Calculated properties

Q: What does HISS give for Pb4ZnSe2Te3 in R3m, no. 160?
A: The atomic volume is 31.2 A^3/atom.

Q: What does optB88-vdW give for YHfAg4 in Cmmm, no. 65 (remark: doubtful: it includes the strain energy of another functional's geometry)?
A: The formation energy from the elements is -0.19 eV per atom.

Q: What does r²SCAN give for CaMgAl4 in F-43m?
A: The resistivity ρ at 300 K is 11.6 μΩ cm.

Q: What does r²SCAN give for VIr in P4/mmm, no. 123 (lattice fixed to that of VNi)?
A: The lowest zone-center optical phonon frequency (negative if imaginary) is 245.4 cm^-1.

Q: What does GGA-PBEsol give for Cd5S3SeTe in R3m, no. 160?
A: The polycrystalline shear modulus in the Voigt-Reuss-Hill approximation is 15.49 GPa, the VRH-averaged elastic modulus E is 42.40 GPa, the elastic modulus C11 is 75.68 GPa, the elastic modulus C12 is 45.58 GPa, the elastic modulus C13 is 38.50 GPa and the elastic modulus C33 is 86.05 GPa.

Task: estimate the MACE-MPA-0 (machine-learned potential) result for Nb3Au2 in I4/mmm (-1.2% biaxial strain in the (001) plane) (remark: without LO-TO splitting).
Answer: top zone-centre optical mode 207 cm^-1

Q: What does HSE give for TaMoSi in P-62m (remark: without LO-TO splitting)?
A: The top zone-centre optical mode is 466 cm^-1.

Task: estimate the MACE-MPA-0 (machine-learned potential) result for Ge6S2Se3Te in P2/m, no. 10.
Answer: polycrystalline shear modulus in the Voigt-Reuss-Hill approximation 32.22 GPa, VRH-averaged elastic modulus E 82.25 GPa, isotropic Poisson ratio (VRH) 0.276, polycrystalline longitudinal elastic wave velocity v_l 4.431 km/s, transverse wave speed c_T in a polycrystalline solid 2.463 km/s and Debye characteristic temperature from elastic data 289.2 K

Q: What does GGA-PBEsol give for AgBC4N4 in P-43m, no. 215 (-3% [001] uniaxial strain, lateral dimensions fixed)?
A: The E_strain is 2.446 meV per atom and the uniaxial stress (tension positive) is -1.448 GPa.

Q: What does r²SCAN give for Hf3N4 in C2/m, no. 12 (remark: without LO-TO splitting)?
A: The top zone-centre optical mode is 769 cm^-1.

Task: estimate the GGA-PBEsol result for Lu4S3O4 in Amm2, no. 38 (lattice fixed to that of Y4S3O4).
Answer: total (electronic + ionic) dielectric constant 27.0

Task: estimate the HSE06+D3(BJ) result for V4Se5S3 in Cm, no. 8 (remark: doubtful: the cell isn't fully relaxed).
Answer: magnetization M 0.36 μ_B/atom

Task: estimate the HSE result for wurtzite SiGe in P6_3mc, no. 186 (+1.2% [11-20]/[0001] shear strain).
Answer: ⟨d_NN⟩ 2.396 Å, minimum first-shell distance around Si 2.396 Å and longest Si–X distance (X = first-shell neighbor) 2.416 Å

Q: What does MACE-MPA-0 (machine-learned potential) give for KNa2PO3S in Cm, no. 8 (-1% (001) biaxial strain)?
A: The atomic volume is 17.0 A^3/atom.

Q: What does DFT-LDA give for Mo2AlRh in P4/mmm, no. 123?
A: The formation energy from the elements is -0.26 eV per atom.

Q: What does GGA-PBEsol give for V3Nb3Ir2 in R32, no. 155?
A: The phonon-induced electrical resistivity parallel to the basal plane at 300 K is 37.15 μΩ cm, the ρ_ph(300 K) along c is 36.27 μΩ cm, the electron-phonon coupling parameter is 0.497 and the average distance an electron travels between collisions at 300 K is 3.906 nm.